DFT results

Calculations on a free-standing (100) film of 6 cation layers cut from antipolar orthorhombic (Pbca) Hf0.5Zr0.5O2 (indexed on a 10.0 × 5.2 × 5.1 Å cell, Hf and Zr in alternate planes, at +1.5% biaxial strain, bare) with r²SCAN on r²SCAN+rVV10 geometries (remark: not checked against measurements) yield a surface energy (mean of both faces, relative to the equally strained crystal) of 1.9 J m-2, an E − E_bulk(monoclinic P21/c, unstrained) of 592.6 meV per cation, a total energy of the uncleaved crystal at matching strain relative to that of undeformed monoclinic bulk (space group P21/c) of 55.3 meV per cation and a magnitude of the vacuum-level offset between the two faces of 0.00 eV.
With LDA on r²SCAN+rVV10 geometries, we obtain for a vacuum-separated HfO₂ (100) slab containing 3 cation layers and constructed from the monoclinic structure (space group P21/c) (no adsorbates) (remark: not checked against measurements; it may have no barrier to the lower form; only metastable) a surface energy (mean of both faces) of 2.4 J m-2, an energy above the bulk monoclinic (P21/c) polymorph of 1369.4 meV per cation and a magnitude of the vacuum-level offset between the two faces of 1.04 eV.
With LDA on r²SCAN+rVV10 geometries, we obtain for a free-standing TiO₂(101) thin film (rutile, P42/mnm, 6 cation layers) (2 adsorbed HF per face in a 2×1 cell (50 Å²)) (remark: not checked against measurements) a surface energy (mean of both faces, relative to the crystal and free HF at 0 K) of 0.0 J m-2 and a ΔE per adsorbed HF with respect to the clean film (negative when adsorption is favored) of -2.151 eV.
Calculations on IrSi (102) (Pnma) (outer planes as cut: Si/Ir/Ir/Si at depths of 0.0/0.6/1.1/1.7 Å, axes: 5.6 × 3.3 × 6.3 Å) with optB88-vdW//rev-vdW-DF2 (remark: not checked against measurements) yield a surface energy of 2.7 J m-2.
Calculations on a free-standing (001) slab of polar orthorhombic (Pca21) ZrO₂ with 6 cation layers (c-axis polarization, per 27 Å² cell: 1 extra F⁻ on the positive side, 1 extra H⁺ on the negative side) with r²SCAN on r²SCAN+rVV10 geometries (remark: not checked against measurements) yield a surface energy (mean of both faces, relative to the crystal and free HF at 0 K) of 1.1 J m-2, a formation energy relative to monoclinic P21/c bulk and gas-phase HF at 0 K of 363.5 meV per cation and an E(parent bulk) − E(monoclinic P21/c bulk) of 50.0 meV per cation.